Relaxed structures from a DFT study of Mg on C's site next to a vacancy of C in C (Fd-3m)

They can include metastable forms and reference structures, such as a clean host or a free molecule. Learned potentials proposed many of the starting structures, and made any amorphous part.

A periodic cell (C254Mg, charge -2, net moment 2 μB), relaxed in DD-r2SCAN (17.3% exact exchange):
255
Lattice="-7.0916 7.0916 7.0916 7.0916 -7.0916 7.0916 7.0916 7.0916 -7.0916" pbc="T T T"
C 6.226 6.194 -6.189
C 7.11 5.322 -5.299
C 5.319 7.093 -5.319
C 6.207 4.432 -4.428
C 7.089 3.547 -3.544
C 5.318 5.32 -3.546
C 3.546 7.092 -3.546
C 6.202 2.659 -2.659
C 9.731 2.678 -2.656
C 4.43 4.433 -2.661
C 7.972 4.439 -2.656
C 6.203 6.207 -2.658
C 4.433 7.977 -2.658
C 2.665 9.746 -2.656
C 3.543 1.772 -1.773
C 7.087 1.775 -1.773
C 10.615 1.788 -1.783
C 1.775 3.549 -1.771
C 5.315 3.547 -1.774
C 8.851 3.559 -1.773
C 3.545 5.32 -1.774
C 7.086 5.323 -1.772
C 1.773 7.089 -1.774
C 5.318 7.092 -1.772
C 3.549 8.861 -1.772
C 1.784 10.625 -1.773
C 2.657 0.885 -0.886
C 9.734 0.908 -0.875
C 0.893 2.667 -0.887
C 4.43 2.658 -0.888
C 7.964 2.672 -0.885
C 11.521 2.658 -0.884
C 2.66 4.434 -0.888
C 6.199 4.436 -0.886
C 4.431 6.205 -0.887
C 2.662 7.973 -0.886
C 6.203 7.977 -0.885
C 0.898 9.738 -0.885
C 0.885 13.295 -0.884
C 0.014 0.011 0.022
C 7.091 0 -0.001
C 1.776 1.773 0.004
C 5.317 1.769 -0.004
C 8.844 1.792 -0.003
C -0.001 3.55 0.004
C 3.545 3.546 -0.001
C 7.083 3.551 -0.002
C 1.772 5.319 -0.001
C 5.316 5.32 0
C 3.546 7.09 0
C 1.777 8.857 -0.003
C 0.018 10.618 -0.003
C 10.567 0.097 0.07
C 2.661 -0.887 0.889
C 6.206 -0.887 0.886
C 9.758 -0.864 0.879
C 0.905 0.883 0.906
C 4.431 0.882 0.883
C 7.973 0.89 0.887
C 11.511 0.908 0.902
C -0.891 2.678 0.906
C 2.66 2.658 0.885
C 6.201 2.655 0.88
C 9.747 2.666 0.89
C 0.884 4.434 0.885
C 4.43 4.43 0.884
C 7.975 4.434 0.885
C 2.656 6.204 0.884
C 6.203 6.205 0.888
C 0.88 7.975 0.88
C 4.431 7.977 0.888
C -0.884 9.747 0.887
C 2.66 9.749 0.885
C 0.892 11.521 0.89
C 3.546 -1.773 1.773
C 7.093 -1.774 1.773
C 1.784 0.001 1.786
C 5.319 -0.002 1.772
C 8.856 -0.001 1.781
C 0.002 1.776 1.78
C 3.548 1.766 1.768
C 7.089 1.771 1.772
C 10.64 1.792 1.793
C 1.771 3.545 1.77
C 5.318 3.533 1.761
C 8.863 3.549 1.774
C -1.774 3.559 1.786
C -0.008 5.322 1.768
C 3.544 5.318 1.772
C 7.091 5.316 1.77
C 1.759 7.092 1.761
C 5.315 7.089 1.778
C -0.003 8.863 1.772
C 3.542 8.865 1.77
C -1.775 10.63 1.781
C 1.775 10.637 1.774
C 4.43 2.646 2.647
C 6.201 4.413 2.641
C 0.872 6.204 2.647
C 2.639 7.975 2.641
C 2.66 -2.658 2.661
C 0.898 -0.887 2.673
C 4.433 -0.888 2.661
C 7.974 -0.885 2.663
C 11.525 -0.884 2.655
C -0.887 0.887 2.661
C 2.665 0.883 2.665
C 6.204 0.885 2.66
C 9.75 0.89 2.664
C -2.661 2.672 2.673
C 0.886 2.66 2.663
C 7.978 2.657 2.659
C -0.891 4.439 2.665
C 2.655 4.429 2.653
C -2.662 6.207 2.661
C 4.429 6.204 2.661
C -0.889 7.978 2.66
C 6.195 7.969 2.672
C -2.659 9.748 2.663
C 0.882 9.752 2.659
C 3.542 -3.542 3.546
C 5.318 -1.775 3.547
C 8.864 -1.774 3.544
C 0.001 0.001 3.549
C 7.089 -0.002 3.548
C -1.773 1.775 3.549
C 1.773 1.771 3.548
C 5.319 1.77 3.544
C 8.865 1.771 3.548
C -0.003 3.547 3.548
C 3.548 3.526 3.527
C 7.093 3.539 3.543
C 1.752 5.322 3.527
C 5.328 5.298 3.531
C -0.004 7.093 3.544
C 3.523 7.102 3.531
C -1.776 8.863 3.548
C 1.765 8.867 3.543
C 1.777 -1.77 3.553
C 3.549 0 3.55
C -3.544 3.551 3.553
C -1.774 5.323 3.55
C 7.083 7.07 3.554
C 5.296 8.857 3.554
C 9.748 -4.432 4.432
C 4.431 -2.66 4.434
C 7.977 -2.662 4.432
C 2.662 -0.886 4.437
C 6.203 -0.887 4.434
C 9.751 -0.887 4.431
C 0.885 0.886 4.434
C 4.433 0.886 4.434
C 7.977 0.885 4.433
C -0.888 2.659 4.434
C 2.658 2.656 4.43
C 6.204 2.658 4.432
C -2.66 4.436 4.438
C 0.882 4.432 4.43
C 4.42 4.417 4.411
C 7.996 4.413 4.436
C 6.273 6.11 4.364
C -4.434 6.205 4.434
C -0.888 6.207 4.434
C 2.643 6.194 4.411
C -2.661 7.977 4.434
C 0.884 7.978 4.432
C 4.335 8.047 4.363
C 3.476 5.249 5.223
C 7.083 -5.327 5.341
C 5.315 -3.55 5.322
C 3.546 -1.772 5.321
C 7.09 -1.775 5.318
C 1.773 0.001 5.321
C 5.318 -0.001 5.319
C -0.003 1.771 5.321
C 3.546 1.774 5.319
C 7.093 1.77 5.318
C -1.773 3.547 5.321
C 1.764 3.538 5.32
C 5.319 3.547 5.318
C -3.546 5.32 5.321
C 0 5.32 5.319
C 7.106 5.298 5.309
C -1.775 7.092 5.319
C 1.773 7.093 5.318
Mg 4.871 6.646 5.765
C 2.656 -2.656 6.207
C 6.203 -2.66 6.206
C 0.884 -0.884 6.207
C 4.431 -0.886 6.206
C 7.976 -0.888 6.203
C 2.659 0.888 6.206
C 6.203 0.886 6.204
C -2.658 2.658 6.207
C 0.882 2.656 6.204
C 4.434 2.664 6.203
C -4.43 4.43 6.207
C -0.886 4.433 6.206
C 2.666 4.44 6.184
C 6.226 4.417 6.217
C -2.66 6.205 6.206
C 0.89 6.208 6.203
C -0.888 7.977 6.204
C 6.273 -6.136 6.301
C 5.328 -5.304 7.113
C 3.544 -3.544 7.093
C 1.772 -1.771 7.092
C 5.316 -1.772 7.091
C -0.002 0.001 7.094
C 3.545 0.001 7.091
C 7.086 0 7.087
C -1.773 1.772 7.094
C 1.772 1.775 7.093
C 5.318 1.774 7.091
C -3.545 3.546 7.092
C 0.001 3.546 7.093
C 3.553 3.558 7.083
C -5.318 5.318 7.093
C -1.773 5.32 7.091
C 1.784 5.328 7.083
C -3.546 7.09 7.091
C 5.414 5.249 7.161
C 4.43 -2.656 7.981
C 2.66 -0.884 7.977
C 6.199 -0.886 7.974
C 0.885 0.887 7.981
C 4.43 0.888 7.978
C -0.887 2.659 7.981
C 2.663 2.667 7.974
C -2.658 4.434 7.977
C 0.893 4.437 7.974
C 4.453 4.44 7.971
C 3.545 -1.771 8.865
C 1.775 -0.002 8.862
C 5.315 0.001 8.864
C -0.006 1.768 8.872
C 3.544 1.775 8.865
C -1.776 3.549 8.862
C 1.774 3.548 8.863
C 3.553 5.328 8.852
C 0.893 -0.885 9.744
C -2.659 2.667 9.744
C 2.663 4.437 9.744
C 2.66 -2.657 9.753
C 2.656 0.887 9.752
C 0.883 2.657 9.753
C -0.887 4.43 9.752
C 1.775 -1.776 10.638
C 3.543 0.001 10.639
C 1.764 1.768 10.643
C -0.006 3.538 10.643
C 3.544 3.546 10.635
C 0.873 0.878 11.533
C -0.896 2.647 11.533
C 1.767 -0.002 12.413

A periodic cell (C254Mg), relaxed in r2SCAN:
255
Lattice="-7.1201 7.1201 7.1201 7.1201 -7.1201 7.1201 7.1201 7.1201 -7.1201" pbc="T T T"
C 7.119 5.34 -5.34
C 5.337 7.124 -5.336
C 9.788 4.45 -4.45
C 4.451 6.228 -4.442
C 3.559 3.558 -3.56
C 5.351 5.328 -3.559
C 3.647 7.032 -3.477
C 9.788 2.669 -2.671
C 4.45 4.445 -2.668
C 8.01 4.449 -2.671
C 2.674 6.217 -2.66
C 6.234 6.228 -2.668
C 4.462 8.005 -2.66
C 2.751 9.878 -2.582
C 10.679 1.78 -1.781
C 1.779 3.557 -1.779
C 5.339 3.557 -1.78
C 8.899 3.561 -1.782
C 3.561 5.324 -1.764
C 7.122 5.34 -1.78
C 1.774 7.11 -1.767
C 5.355 7.118 -1.764
C 3.569 8.905 -1.767
C 1.787 10.682 -1.778
C 2.668 0.89 -0.89
C 9.789 0.89 -0.89
C 0.89 2.669 -0.89
C 4.444 2.669 -0.893
C 8.008 2.67 -0.892
C 2.668 4.441 -0.882
C 6.228 4.451 -0.892
C 0.887 6.215 -0.873
C 4.451 6.228 -0.885
C 2.669 8.01 -0.885
C 0.893 9.786 -0.891
C -0.001 0 0
C 3.557 0.001 0.001
C 10.675 0.004 0.002
C 1.779 1.779 0.001
C 5.33 1.779 -0.007
C 8.899 1.78 -0.004
C 0.002 3.559 0.001
C 3.557 3.555 0.004
C 7.117 3.562 -0.004
C 1.779 5.332 0.009
C 5.34 5.339 0.003
C -0.003 7.119 0.005
C 3.559 7.12 0.003
C 1.779 8.9 0.001
C 2.668 -0.887 0.893
C 13.347 -0.888 0.892
C 0.889 0.89 0.89
C 4.446 0.89 0.889
C 7.999 0.885 0.878
C 11.571 0.898 0.889
C -0.886 2.671 0.889
C 2.668 2.667 0.893
C 6.213 2.672 0.875
C 9.794 2.68 0.878
C 0.89 4.447 0.895
C 4.446 4.45 0.891
C 8.007 4.466 0.875
C -0.891 6.231 0.893
C 2.669 6.229 0.893
C 6.229 6.233 0.891
C 0.889 8.01 0.892
C 4.45 8.01 0.893
C -0.892 9.79 0.89
C 2.669 9.79 0.892
C 0.889 11.57 0.89
C 8.816 -0.088 1.693
C 10.767 1.863 1.692
C 3.557 -1.78 1.781
C 10.675 -1.778 1.784
C 1.779 0.001 1.782
C 5.336 0 1.78
C 0 1.78 1.781
C 3.558 1.779 1.781
C 7.106 1.785 1.771
C -1.765 3.575 1.779
C 1.779 3.558 1.783
C 5.334 3.562 1.779
C 8.894 3.573 1.771
C 0.003 5.343 1.782
C 3.558 5.341 1.782
C 7.117 5.345 1.779
C -1.782 7.122 1.781
C 1.78 7.121 1.781
C 5.338 7.121 1.782
C -0.001 8.9 1.78
C 3.558 8.899 1.781
C -1.781 10.68 1.78
C 1.779 10.68 1.78
C 7.921 2.758 2.588
C 9.789 -2.671 2.671
C 0.889 -0.89 2.67
C 4.446 -0.891 2.67
C 7.999 -0.903 2.665
C -0.891 0.89 2.671
C 2.668 0.89 2.671
C 6.224 0.89 2.671
C -2.659 2.68 2.665
C 0.89 2.669 2.671
C 4.447 2.67 2.67
C 2.669 4.45 2.672
C -0.883 4.458 2.671
C 6.216 4.462 2.67
C -2.67 6.233 2.67
C 0.891 6.232 2.671
C 4.446 6.233 2.671
C -0.891 8.011 2.67
C 2.669 8.01 2.671
C -2.671 9.79 2.67
C 0.89 9.789 2.67
C 4.447 9.787 2.671
C -0.886 11.565 2.671
Mg 9.344 1.335 3.115
C 1.779 -1.78 3.559
C 5.33 -1.788 3.56
C 8.899 -1.785 3.56
C 0 0 3.56
C 3.558 0.001 3.56
C 7.106 -0.01 3.565
C -1.776 1.78 3.56
C 1.779 1.78 3.56
C 5.338 1.78 3.56
C -3.551 3.573 3.565
C 0.002 3.561 3.561
C 3.559 3.56 3.561
C 7.117 3.562 3.552
C -1.773 5.349 3.56
C 1.78 5.34 3.561
C 5.334 5.345 3.56
C 0.001 7.123 3.56
C 3.558 7.121 3.561
C -1.782 8.9 3.559
C 1.779 8.9 3.56
C 5.339 8.899 3.561
C 0.002 10.677 3.56
C 3.556 10.678 3.56
C 9.788 -4.451 4.45
C 4.444 -2.673 4.449
C 2.668 -0.888 4.448
C 0.89 0.891 4.45
C 2.669 2.669 4.449
C 6.231 2.666 4.447
C 0.89 4.45 4.45
C 8.013 4.448 4.447
C -0.888 6.235 4.449
C -2.673 8.011 4.448
C 0.89 8.011 4.45
C -0.891 9.789 4.449
C 8.008 -2.673 4.451
C 6.213 -0.905 4.452
C 7.921 0.808 4.538
C 4.447 0.89 4.45
C -0.889 2.67 4.451
C -2.656 4.466 4.452
C 4.449 4.45 4.451
C -4.451 6.232 4.45
C 2.669 6.23 4.451
C 6.228 6.23 4.451
C 4.449 8.01 4.451
C 5.339 -3.561 5.338
C 3.557 -1.777 5.336
C 7.117 -1.785 5.343
C 1.779 0.003 5.338
C 5.334 -0.001 5.342
C 0.002 1.78 5.342
C 3.559 1.78 5.34
C 7.117 1.772 5.342
C -1.776 3.562 5.342
C 1.78 3.557 5.338
C 5.341 3.558 5.339
C -3.56 5.345 5.342
C 0 5.34 5.338
C 3.559 5.34 5.341
C 7.121 5.338 5.339
C -5.342 7.12 5.34
C -1.784 7.122 5.336
C 1.779 7.12 5.339
C 5.339 7.12 5.341
C -3.564 8.9 5.338
C -0.002 8.9 5.338
C 4.45 -4.449 6.226
C 2.668 -2.662 6.222
C 6.228 -2.673 6.231
C 0.89 -0.885 6.227
C 4.446 -0.889 6.23
C -0.883 0.89 6.238
C 2.669 0.891 6.23
C 6.216 0.89 6.243
C -2.656 2.672 6.247
C 0.89 2.669 6.23
C 4.449 2.67 6.231
C 2.669 4.445 6.225
C 6.23 4.449 6.23
C -4.451 4.462 6.243
C -0.888 4.451 6.231
C -6.231 6.23 6.231
C -2.672 6.233 6.23
C 0.887 6.228 6.226
C 4.447 6.232 6.233
C -0.899 8.011 6.222
C 5.351 -5.34 7.108
C 3.561 -3.545 7.104
C 1.779 -1.771 7.113
C 5.34 -1.777 7.12
C 0.003 0.001 7.124
C 3.558 0.001 7.121
C -1.773 1.779 7.129
C 1.78 1.78 7.121
C 5.334 1.78 7.126
C -3.56 3.562 7.125
C 0 3.557 7.121
C 3.559 3.56 7.12
C 7.121 3.558 7.118
C -5.341 5.345 7.126
C -1.784 5.339 7.12
C 1.778 5.328 7.108
C 5.338 5.341 7.121
C -0.016 7.118 7.104
C 4.451 -2.665 8.009
C 2.669 -0.887 8.01
C 0.891 0.891 8.013
C 4.446 0.891 8.013
C -0.888 2.669 8.015
C 2.669 2.67 8.011
C -2.672 4.45 8.013
C 0.887 4.445 8.009
C 4.447 4.452 8.012
C -0.896 6.228 8.009
C 2.661 6.228 8.009
C 3.559 -1.777 8.9
C 1.78 0.001 8.901
C 0.001 1.78 8.903
C 3.558 1.78 8.902
C -1.784 3.555 8.902
C 1.779 3.558 8.901
C -0.016 5.324 8.899
C 2.669 -2.665 9.791
C 0.889 -0.888 9.791
C -0.891 0.89 9.792
C 2.669 0.891 9.791
C 0.89 2.669 9.791
C -0.899 4.441 9.791
C 1.779 -1.78 10.68
C -0.001 0 10.681
C 3.558 0.001 10.68
C 1.779 1.779 10.68
C -0.002 3.557 10.681
C 0.89 0.89 11.57
C -0.891 2.669 11.57
C 0.002 1.779 12.458
C -0.886 0.89 13.346

A periodic cell (C254Mg, charge -1, net moment 3 μB), relaxed in r2SCAN:
255
Lattice="-7.1201 7.1201 7.1201 7.1201 -7.1201 7.1201 7.1201 7.1201 -7.1201" pbc="T T T"
C 7.134 5.34 -5.33
C 6.227 8.008 -4.454
C 6.23 4.449 -4.449
C 7.116 3.562 -3.559
C 5.338 5.341 -3.563
C 7.118 7.12 -3.561
C 5.339 8.9 -3.56
C 6.226 2.671 -2.67
C 9.766 2.695 -2.667
C 4.448 4.451 -2.672
C 8.002 4.459 -2.668
C 6.226 6.232 -2.671
C 4.451 8.008 -2.671
C 2.678 9.783 -2.668
C 3.559 1.781 -1.78
C 7.114 1.784 -1.78
C 10.651 1.806 -1.789
C 1.785 3.566 -1.78
C 5.337 3.562 -1.781
C 8.883 3.576 -1.78
C 3.561 5.342 -1.781
C 7.113 5.346 -1.78
C 1.781 7.118 -1.781
C 5.338 7.12 -1.78
C 3.565 8.895 -1.78
C 1.795 10.664 -1.78
C 2.671 0.89 -0.89
C 6.227 0.89 -0.891
C 9.763 0.918 -0.88
C 0.902 2.683 -0.891
C 4.448 2.671 -0.891
C 7.993 2.686 -0.889
C 2.672 4.454 -0.891
C 6.223 4.455 -0.889
C 0.89 6.229 -0.891
C 4.449 6.23 -0.889
C 2.674 8.004 -0.889
C 6.227 8.008 -0.888
C 0.904 9.774 -0.889
C 0.012 0.004 0.006
C 7.116 0.001 0
C 1.784 1.782 0.001
C 5.338 1.779 -0.002
C 8.874 1.803 -0.002
C 0.001 3.565 0.001
C 3.56 3.562 0
C 7.11 3.567 -0.001
C 1.781 5.341 0
C 5.337 5.343 0.002
C 3.561 7.118 0.002
C 7.118 7.121 0.003
C 1.786 8.891 -0.001
C 5.339 8.899 0.003
C 0.022 10.655 -0.002
C 10.592 0.088 0.056
C 2.672 -0.891 0.891
C 6.229 -0.89 0.89
C 9.789 -0.872 0.881
C 0.905 0.89 0.903
C 4.449 0.887 0.888
C 8.002 0.894 0.891
C 11.555 0.9 0.892
C -0.891 2.687 0.903
C 2.672 2.67 0.89
C 6.225 2.668 0.887
C 9.784 2.678 0.891
C 0.889 4.453 0.89
C 4.449 4.45 0.891
C 8.007 4.453 0.89
C 2.669 6.23 0.891
C 6.228 6.231 0.894
C 0.887 8.007 0.887
C 4.45 8.009 0.894
C -0.887 9.783 0.891
C 2.672 9.788 0.89
C 0.896 11.565 0.891
C -0.882 13.336 0.891
C 3.56 -1.779 1.78
C 7.119 -1.78 1.781
C 1.787 0 1.787
C 5.339 -0.001 1.78
C 8.888 0 1.787
C 12.456 -0.003 1.772
C 0 1.781 1.783
C 3.561 1.775 1.778
C 7.116 1.779 1.78
C 10.679 1.795 1.791
C -1.782 3.569 1.788
C 1.779 3.56 1.779
C 5.339 3.552 1.774
C 8.898 3.563 1.781
C -0.005 5.342 1.778
C 3.561 5.342 1.785
C 7.12 5.339 1.78
C 1.772 7.121 1.774
C 5.338 7.12 1.788
C -0.002 8.897 1.78
C 3.558 8.901 1.78
C -1.782 10.669 1.787
C 1.782 10.679 1.781
C 2.67 -2.667 2.671
C 6.229 -2.67 2.67
C 0.896 -0.891 2.676
C 4.45 -0.89 2.671
C 8.005 -0.888 2.673
C 11.569 -0.89 2.663
C 2.673 0.888 2.673
C 6.228 0.888 2.671
C 9.788 0.891 2.671
C -2.672 2.678 2.677
C 0.889 2.67 2.672
C 4.449 2.661 2.663
C 8.01 2.667 2.67
C 2.668 4.449 2.668
C 6.229 4.435 2.66
C -0.893 4.455 2.673
C -2.671 6.231 2.671
C 0.88 6.23 2.664
C 4.452 6.233 2.679
C -0.893 8.009 2.671
C 2.654 8.01 2.661
C 6.222 8.003 2.685
C -2.67 9.786 2.673
C 0.886 9.791 2.67
C 3.559 3.543 3.548
C 1.763 5.34 3.548
C 3.554 -3.553 3.56
C 7.117 -3.563 3.563
C 1.78 -1.777 3.564
C 5.339 -1.78 3.561
C 8.9 -1.78 3.557
C 3.561 0 3.563
C 7.117 -0.002 3.562
C 10.68 -0.001 3.557
C 1.779 1.777 3.561
C 5.34 1.776 3.56
C 8.901 1.777 3.561
C -3.558 3.562 3.564
C -0.004 3.56 3.561
C 7.124 3.552 3.56
C -1.781 5.343 3.563
C 5.353 5.33 3.559
C -3.561 7.12 3.561
C -0.005 7.121 3.56
C 3.55 7.134 3.56
C 7.118 7.102 3.57
C -1.783 8.898 3.562
C 1.771 8.905 3.56
C 5.321 8.9 3.57
C 9.789 -4.449 4.449
C 8.01 -2.67 4.449
C 9.79 -0.891 4.448
C 2.667 2.665 4.449
C 0.884 4.448 4.45
C 4.445 4.435 4.444
C 6.316 6.142 4.395
C 2.656 6.226 4.445
C 4.361 8.099 4.395
C 6.223 -4.452 4.455
C 4.448 -2.667 4.451
C 2.67 -0.889 4.453
C 6.228 -0.89 4.451
C 0.887 0.889 4.451
C 4.45 0.889 4.451
C 8.01 0.887 4.45
C -0.892 2.668 4.451
C 6.231 2.665 4.45
C 8.034 4.427 4.453
C -2.67 4.451 4.453
C -4.449 6.229 4.451
C -0.892 6.231 4.451
C -2.671 8.009 4.451
C 0.884 8.012 4.45
C 7.121 -5.337 5.347
C 5.337 -3.559 5.341
C 3.558 -1.778 5.342
C 7.12 -1.78 5.34
C 1.778 0.001 5.342
C 5.339 -0.001 5.341
C -0.005 1.776 5.342
C 3.559 1.778 5.341
C 7.123 1.774 5.34
C 1.766 3.547 5.342
C -1.78 3.559 5.342
C 5.344 3.552 5.342
C 3.466 5.245 5.256
C -3.559 5.34 5.342
C -0.003 5.34 5.341
C 7.145 5.312 5.331
C -5.34 7.118 5.341
C -1.782 7.12 5.341
C 1.772 7.125 5.343
Mg 4.894 6.675 5.785
C 4.443 -4.442 6.229
C 2.665 -2.664 6.231
C 6.229 -2.668 6.23
C 0.886 -0.888 6.232
C 4.449 -0.889 6.23
C 2.668 0.89 6.231
C 6.229 0.888 6.23
C -2.669 2.668 6.232
C 0.883 2.664 6.231
C 4.451 2.668 6.23
C -4.446 4.446 6.231
C -0.891 4.449 6.231
C 2.667 4.447 6.224
C 6.257 4.424 6.24
C -6.224 6.225 6.228
C -2.67 6.23 6.23
C 0.888 6.232 6.23
C 6.322 -6.135 6.315
C 5.343 -5.325 7.127
C 3.557 -3.555 7.121
C 1.778 -1.777 7.121
C 5.338 -1.779 7.12
C 3.559 0 7.12
C 7.118 -0.001 7.118
C 1.777 1.78 7.122
C 5.34 1.777 7.12
C -3.558 3.559 7.121
C -0.001 3.559 7.122
C 3.565 3.562 7.116
C -5.337 5.338 7.121
C -1.781 5.341 7.12
C 1.782 5.346 7.116
C -3.56 7.119 7.12
C 5.427 5.251 7.176
C 4.448 -2.666 8.011
C 2.671 -0.888 8.009
C 6.227 -0.89 8.008
C 0.888 0.89 8.014
C 4.449 0.89 8.01
C -0.892 2.669 8.014
C 2.671 2.673 8.008
C 4.466 4.45 8.001
C -2.669 4.452 8.009
C 0.892 4.453 8.008
C 3.56 -1.778 8.9
C 1.783 -0.002 8.898
C 5.338 0 8.9
C -0.005 1.776 8.909
C 3.559 1.78 8.901
C -1.783 3.564 8.898
C 1.78 3.561 8.899
C 3.566 5.347 8.886
C 2.672 -2.669 9.791
C 0.899 -0.89 9.784
C 2.669 0.89 9.79
C -2.671 2.681 9.784
C 0.888 2.669 9.792
C 2.673 4.454 9.782
C 1.786 -1.785 10.68
C 1.776 1.778 10.683
C 3.559 3.561 10.677
C 0.886 0.884 11.575
